Simulation summary

## reduced-density amorphous InGaZnO4 (ρ = 4.75 g cm⁻³), O atom (bonded to 1 In, 1 Ga and 1 Zn; 2.77 Å from the defect) at interstitial H (charge -1; as H on metal; nearest metals In at 1.7 Å, Ga at 2.8 Å, Ga at 3.5 Å and Zn at 3.7 Å)
DFT (r2SCAN) results
remark: such values missed their lab check; a learned potential made the glass; usually not the lowest form at this charge; the sign means little, as η is near 1
C_Q(¹⁷O): 4.99 MHz
quadrupolar asymmetry parameter η_Q: 0.92

## Ta at the Σ11 (113)[1-10] symmetric tilt grain boundary in fcc Cu, most stable site, one solute atom per 0.85 nm²
DFT (r2SCAN) results
shortest Ta-Cu distance from the solute: 2.59 Å
atoms-in-molecules (AIM) charge of the Ta solute atom: 1.20 e
magnetic moment of the Ta solute (Hirshfeld): 0.00 Bohr magnetons
tantalum solute atomic volume from Voronoi analysis: 13.0 Å³

## electron-impact ion-pair formation from gas-phase WFCl giving WCl⁺ and F⁻
ωB97M-V//ωB97X-D3(BJ) results
remark: not checked against measurements; a ground state's spin is unsure
reaction threshold energy from thermochemistry at 0 K: 10.81 eV

## atomic H adsorbed on Si(111), with one H on each top Si atom, coverage 0.87 per nm², reacted: H2 (with H from the surface, unbound)
RPBE-D3//r2SCAN+rVV10 results
remark: not checked against measurements; other products may be lower
ΔE_ads, reactive, from the gas phase (exothermic < 0): -1.27 eV

## 4H-silicon carbide (space group P63mc), B–C complex (B_Si–C_i), 4H polytype, charge 0, spin 1/2, on the hexagonal site of Si, about Cs symmetry, nucleus: C with 1 B at 1.46 Å and 2 C at 1.52 Å, part of the defect and with the most spin
DD-PBE0 on HSE06 geometries results
A_iso(¹³C): 74.1 MHz
anisotropic ¹³C HFC A_aniso (A∥ = A_iso + 2A_aniso): 59.0 MHz
Voronoi spin population of the atom: 0.569 electrons

## polar orthorhombic HfO2 with Si substituting for 6.25% of the cations, 0 GPa, one Hf30Si2O64 quasirandom supercell, spatially uniform +P to −P switching, cross-plane oxygen motion through Pbcm
r2SCAN+rVV10 results
saddle-point volume per cation site: 32.42 Å³
calculated bandgap energy (at the transition state): 4.67 eV

## the gas-phase dissociative ionization e⁻ + PCl2(OEt) → PCl(OEt) + Cl⁺ + 2 e⁻
r2SCAN-D4//ωB97X-D3(BJ) results
remark: not checked against measurements
reaction threshold energy from thermochemistry at 0 K: 16.57 eV

## TiN(001)/monoclinic HfO2(010)/TiN(001) capacitor with excess oxygen (7.5 atoms/nm²), O atom (bonded to 4 Hf at 2.06 to 2.81 Å; 4.6 Å into the monoclinic HfO2(010) from the electrode's outer plane) in a stack
LAK ΔSCF on r2SCAN geometries results
remark: atoms' shifts narrowly missed their lab check; one small model of the interface; the shift's zero is unsure by a few tenths of an eV
core-level shift (CLS) of O 1s from its mean binding energy in (010)-oriented monoclinic HfO2 between 3 and 5.5 Å from the metal: -0.03 eV